Compound & Space group & Case & Functional & Remark & Result \\
\hline
monoclinic ordered CuAlTe$_{1.5}$S$_{0.5}$ & No. 5 & - & r²SCAN+rVV10 & - & CB to CB+1 separation ΔE at the CBM k-point 0.67 eV; minimum splitting between the top two valence bands near the VBM 0.13 eV; smallest principal effective mass of holes 0.24 mₑ; hole effective mass in the heaviest direction 2.44 mₑ; energy separation between the VBM and the opposite-spin valence band edge 0.00 eV; splitting between the top two valence bands at the VBM 0.20 eV \\
berdesinskiite (O$_{5}$TiV$_{2}$) & - & - & r²SCAN+U & the magnetic order is undecided & site magnetic moment (max.) 1.46 Bohr magnetons; volume magnetization μ$_{0M}$ 0.55 T; E(lowest non-FM order) − E(FM) 1 meV per magnetic atom \\
Ba6SnSbN2 & P-6m2 & (10-11) surface & r2SCAN & - & surface energy per unit area 0.5 J/m2 \\
hexagonal Ga$_{2}$LaRh$_{3}$ & No. 191 & (11-20) face & r2SCAN & - & work function φ 3.9 eV \\
orthorhombic Ac$_{3}$P$_{2}$S & No. 71 & (105) face & r2SCAN & - & surface energy per unit area 0.8 J/m2 \\
FeNbTe3 & P21/m & - & r2SCAN & - & average volume per atom 28 A^3/atom \\
tetragonal Nb$_{5}$Ta$_{4}$ & No. 139 & - & r2SCAN & - & calculated energy band gap 0.0 eV \\
monoclinic Al$_{15}$C$_{8}$S$_{8}$Sb & No. 5 & - & r²SCANh & - & formation energy per atom -0.6 eV atom⁻¹ \\
triclinic In$_{2}$O$_{5}$P & No. 2 & - & HSE06 & - & calculated smallest valence-to-conduction band separation at the same k-point 3.72 eV \\
hexagonal O$_{7}$P$_{2}$Si & No. 176 & - & r²SCAN+rVV10 & - & calculated energy band gap 7.0 eV \\
Pd7TlGe2 & I4/mmm & (001) surface, slab: large & learned potential, on a structure that it relaxed and DFT didn't & - & H adsorption energy from a machine-learned potential (geometry optimized with that potential, not DFT) -0.55 eV; CO adsorption energy from a machine learning potential (structure relaxed with that potential, not DFT) -1.37 eV; adsorption energy difference (H minus CO) from a machine-learning interatomic potential at its own optimized geometry without DFT reoptimization 0.83 eV \\
La4Pb2Bi & I-42d & - & r²SCAN+rVV10 & - & bulk elastic modulus 51 GPa \\